Compound; Space group; Case; Theory; Remark; Result
Hf4CF3; Pm-3m, No. 221; -; SevenNet-l3i5 (machine-learned potential); -; energy of formation -1.31 eV/atom
MgSeO4; Cmcm, No. 63; -; r2SCAN; -; volume 12.1 Å³/atom
CuRbTe; P-6m2, No. 187; -; PET-OMat-S (machine-learned potential); -; "elastic constant C44 10.82 GPa; Poisson's ratio (Hill average) 0.235; longitudinal speed of sound in a polycrystal 3.192 km/s; transverse speed of sound in a polycrystal 1.878 km/s; elastic Debye temperature 195.7 K"
Ca4AsSe2Cl; I4/mmm; on the lattice of Ca4AsS2Cl; HSE06; -; calculated smallest direct gap 2.087 eV
MgRuY2; P4/mmm, No. 123; -; HSE06; -; calculated band gap 0.00 eV
ordered Sn0.25Si0.25Ge0.5; P3m1, No. 156; at 4.5 GPa; r2SCAN; -; "lattice constant a 4.023 Å; lattice constant c 6.701 Å; density 5.163 g/cm³; mean distance to the nearest neighbour 2.450 Å; shortest distance from Ge to its first shell of neighbours 2.419 Å; longest distance from Ge to its first shell of neighbours 2.530 Å"
Mg4KSb3; R-3m, No. 166; -; r2SCAN+D3(BJ); -; energy of formation -0.59 eV/atom
Al4GaInAs6; P3m1, No. 156; -; PET-MAD-S 1.6 (machine-learned potential); -; energy of formation -0.52 eV/atom
Ga3ZrHf2; Cmmm, No. 65; +1.5% biaxial strain in the (001) plane; r2SCAN; -; "longest distance from Zr to its first shell of neighbours 3.059 Å; strain normal to the (001) plane -1.411 %"
Rb2MnF4; I4/mmm; -; AM05; not the ground state; lowest optical phonon at the zone centre (negative if imaginary) 63.77 cm⁻¹
LiRbGeF6; P312, No. 149; -; B3LYP+SOC; -; calculated band gap 8.84 eV
RhPtAl2; Cmmm; on the lattice of RhNiAl2; r2SCAN; -; "density of states within about 0.2 eV of the Fermi level 0.474 states/eV per atom; mean Fermi velocity 5.655 10⁵ m/s; Drude plasma energy (mean over directions) 6.266 eV; resistivity times mean free path, ρλ (mean over directions) 8.623 10⁻¹⁶ Ω m²"